Computed values

[DFT (r2SCAN)] tetragonal titanium niobium nitride (Ti2NbN3) in I4/mmm, +2.25% biaxial strain in the (001) plane, other dimensions held: mean NN distance = 2.117 angstrom, shortest center-to-vertex distance in the Nb coordination polyhedron = 2.184 angstrom, largest Nb–ligand distance in the first coordination shell = 2.203 angstrom
[DFT (PBEsol)] TiSeTe, atomically thin sheet: mean NN distance = 2.614 angstrom, thickness between the outermost atoms = 3.388 angstrom, a-axis lattice constant = 3.542 angstrom, average Ti-site bond length (6 nearest neighbors) = 2.661 angstrom
[DFT (PBEsol)] rhombohedral Si5C3Ge2 in R3m, +3.38% shear strain between [0001] and [1-100]: mean NN distance = 1.990 angstrom, shortest center-to-vertex distance in the Ge coordination polyhedron = 2.300 angstrom, largest Ge–ligand distance in the first coordination shell = 2.404 angstrom
[DFT (PBEsol)] manganese chromate, atomically thin sheet, on the lattice of FeCrO4: mean NN distance = 1.890 angstrom, thickness between the outermost atoms = 1.925 angstrom, average Mn-site bond length (6 nearest neighbors) = 1.890 angstrom
[DFT (PBE)] MoReS4, sheet, -1.2% biaxial strain in its plane: mean NN distance = 2.394 angstrom, thickness between the outermost atoms = 3.324 angstrom, shortest center-to-vertex distance in the Mo coordination polyhedron = 2.408 angstrom, largest Mo–ligand distance in the first coordination shell = 2.458 angstrom
[DFT (PBEsol)] cubic YGe2TaO6 in Fm-3m, on the lattice of TiGe2TaO6: mean NN distance = 2.076 angstrom, average Y-site bond length (6 nearest neighbors) = 2.028 angstrom
[DFT (PBE)] tetragonal tantalum tungsten molybdenum silicide (TaWMo2Si8) in I-4m2, +3% biaxial strain in the (001) plane, other dimensions held: mean NN distance = 2.639 angstrom, shortest center-to-vertex distance in the Mo coordination polyhedron = 2.654 angstrom, largest Mo–ligand distance in the first coordination shell = 2.705 angstrom
[PBE+D3(BJ)] trigonal AuAsPF in P3m1, on the lattice of AuSbPF: mean NN distance = 2.328 angstrom, average As-site bond length (4 nearest neighbors) = 2.382 angstrom